Simulation summary

formula	case	theory	remark	result
amorphous In-Ga-Zn oxide (In:Ga:Zn = 1:3:2)	O atom (bonded to 2 Ga and 1 Zn at 1.88 to 1.93 Å), defect-free, quenched sample 1	LAK on r2SCAN geometries	such values missed their lab check; a learned potential made the glass	¹⁷O C_Q 5.72 MHz
non-crystalline In–Ga–Zn oxide with [In]:[Ga]:[Zn] = 3:1:1	O atom (bonded to 3 In and 1 Ga at 1.86 to 2.50 Å), defect-free, quenched sample 1	r2SCAN with semicore states	such values missed their lab check; a learned potential made the glass	¹⁷O C_Q -3.24 MHz
a-InGaZnO4	O atom (bonded to 1 In, 1 Ga and 2 Zn; 3.28 Å from the defect) at interstitial H (charge +1; as a hydroxyl; nearest metals Zn at 2.5 Å, Ga at 2.5 Å, In at 2.6 Å, In at 3.4 Å and In at 3.4 Å)	r²SCAN	such values missed their lab check; a learned potential made the glass	¹⁷O C_Q 3.53 MHz; EFG asymmetry parameter η 0.28
a-In2O3	O atom (bonded to 4 In at 2.06 to 2.57 Å), defect-free, quenched sample 3	r²SCAN	such values missed their lab check; a learned potential made the glass	¹⁷O C_Q 3.31 MHz; EFG asymmetry parameter η 0.50
non-crystalline In–Ga–Zn oxide with [In]:[Ga]:[Zn] = 2:2:1	O atom (of a hydroxyl; neighbours Zn at 2.09 Å (which has 4 O), In at 2.16 Å (6 O), Zn at 2.18 Å (6 O); H at 0.977 Å; 0.98 Å from the defect) at interstitial H (charge +1; as a hydroxyl; nearest metals Zn at 2.4 Å, Zn at 2.6 Å, In at 2.7 Å, In at 2.7 Å and In at 2.8 Å)	HSE06 on r2SCAN geometries	such values missed their lab check; a learned potential made the glass	¹⁷O C_Q -5.55 MHz; EFG asymmetry parameter η 0.57
amorphous In-Ga-Zn oxide (In:Ga:Zn = 1:1:2)	O atom (bonded to 2 Ga and 1 Zn at 1.81 to 1.91 Å), defect-free, quenched sample 4	r²SCAN	such values missed their lab check; a learned potential made the glass	¹⁷O C_Q 5.90 MHz; EFG asymmetry parameter η 0.18
non-crystalline In–Ga–Zn oxide with [In]:[Ga]:[Zn] = 3:1:2	O atom (bonded to 4 In; 3.14 Å from the defect) at an O vacancy (charge 0; the missing O was bonded to 2 In, 1 Ga and 1 Zn; nearest metals In at 1.5 Å, In at 1.7 Å, Ga at 2.3 Å, Zn at 2.9 Å and Ga at 3.4 Å)	LAK on r2SCAN geometries	such values missed their lab check; a learned potential made the glass; includes a lasting rearrangement of the glass	¹⁷O C_Q 1.85 MHz
amorphous In-Zn oxide (In:Zn = 5:1)	O atom (bonded to 3 In and 1 Zn at 2.07 to 2.26 Å), defect-free, quenched sample 1	LAK on r2SCAN geometries	such values missed their lab check; a learned potential made the glass	¹⁷O C_Q 2.77 MHz